Computed values

Formula & Symmetry & Theory & Average volume per atom [Å^3/atom] \\
\hline
CrAu$_{4}$ & I4/m, no. 87 & PBE & 17.6 \\
CoCuGeSi & Pmc21 & PET-OMat-S (machine-learned potential) & 13.4 \\
CoP$_{2}$ & P2$_{1}$/c, no. 14 & PET-OMat-S (machine-learned potential) & 13.1 \\
YInSc$_{2}$AlGaN$_{6}$ & C2, no. 5 & PBE & 11.6 \\